We ran r²SCAN+rVV10 on calcium lanthanum palladium arsenide (CaLaPd₂As₂) (space group #164) and found that its DOS near EF (about ±0.2 eV) is 0.258 states/eV per atom. When LiInSeTe (space group R3m) is calculated with PET-OMat-S (machine-learned potential), the Voigt–Reuss–Hill shear modulus is 9.22 GPa, the aggregate Young's modulus Y (VRH) is 23.90 GPa, the elastic tensor component C11 is 46.98 GPa, the elastic tensor component C12 is 19.80 GPa, the elastic tensor component C13 is 8.24 GPa and the elastic tensor component C33 is 24.19 GPa. When Pb4CdSTe4 (space group R-3m) (+2% uniaxial strain along [1-100]) is calculated with DFT-r2SCAN (remark: without LO-TO splitting), the ω_max(Γ) is 188 cm^-1. When Y₄SiGeS₂ (space group #119) is calculated with DFT-PBEsol (remark: without LO-TO splitting), the ω_max(Γ) is 300 cm^-1.